4H-silicon carbide, Si-site Ge (Ge_Si), 4H polytype, hexagonal (h) Si site, neutral, 1e20 defects/cm³, averaged over directions; HSE06 (partly with r2SCAN force constants) + T-matrix and Boltzmann transport (remark: the same calculation in r2SCAN missed its lab check); phonon thermal conductivity at 300 K with the defect's mass mismatch but unchanged force constants 243 W/m·K; lattice thermal conductivity κ_L at 300 K including only the force-constant perturbation of the defect 453 W/m·K